Calculated properties

With r2SCAN, we obtain for Br6 Li2 Re1 (space group P-31m, trigonal) (remark: not the ground state; doubtful: it includes the strain energy of another functional's geometry) a formation energy from the elements of -1.16 eV atom⁻¹.

With PBEsol, we obtain for Ca1 La2 Mg5 (space group I4/mmm, tetragonal) a formation energy from the elements of -0.06 eV atom⁻¹.

With PBEsol, we obtain for YbPdPt4 (space group Cmmm) (remark: doubtful: two programs disagree under PBEsol) a formation energy from the elements of -0.55 eV atom⁻¹.

With PET-OMat-S (machine-learned potential), we obtain for ZnGa2Se3Te (space group C2) a formation energy from the elements of -0.56 eV atom⁻¹.